DFT results

formula  symmetry  system  functional  remark  result
C-type yttria  -  yttrium-site vacancy (V(Y)), 6-fold O-coordinated Y site, mean distance 2.28 Å, total magnetic moment 2 μB for q = +1 and 1 μB for q = 0  r2SCAN  such values missed their lab check  effective phonon energy at charge +1, +1/0 configuration coordinate 38 meV; energy released on relaxing charge state 0 from the equilibrium geometry of charge state +1 to its own 0.58 eV; mean number of phonons emitted (Huang–Rhys factor) on relaxing in charge state 0 from the charge +1 geometry 11; effective phonon energy at charge 0, +1/0 configuration coordinate 42 meV; emission FWHM at 0 K for electron capture in charge state +1 0.44 eV
monoclinic zirconium dioxide  -  carbon in an interstitial position (C(i)), total magnetization (μB): 1 for q = +3, 0 for q = +2, metastable minimum for q = +3  r2SCAN  one charge is never the lowest (negative U); such values missed their lab check  effective phonon energy at charge +3, +3/+2 configuration coordinate 39 meV; energy released on relaxing charge state +2 from the equilibrium geometry of charge state +3 to its own 1.41 eV; mean number of phonons emitted (Huang–Rhys factor) on relaxing in charge state +2 from the charge +3 geometry 27; effective phonon energy at charge +2, +3/+2 configuration coordinate 48 meV; emission FWHM at 0 K for electron capture in charge state +3 0.66 eV
bixbyite indium(III) oxide  Ia-3  bromine atom occupying an oxygen lattice site (Br(O)), overall spin moment 1 μB when the defect charge is +2, 0 μB when it is +1  DD-r2SCAN  such values missed their lab check  effective phonon energy at charge +2, +2/+1 configuration coordinate 18 meV; energy released on relaxing charge state +1 from the equilibrium geometry of charge state +2 to its own 1.36 eV; mean number of phonons emitted (Huang–Rhys factor) on relaxing in charge state +1 from the charge +2 geometry 55; effective phonon energy at charge +1, +2/+1 configuration coordinate 22 meV; emission FWHM at 0 K for electron capture in charge state +2 0.46 eV
IGZO  P2/m  aluminum-oxygen pair (Al(Ga)–O(i)), cation-ordered structure, total magnetic moment 0 μB for q = +2 and 1 μB for q = +1  HISS  one vibration describes it poorly; such values missed their lab check  effective phonon energy at charge +2, +2/+1 configuration coordinate 47 meV; effective phonon energy at charge +1, +2/+1 configuration coordinate 33 meV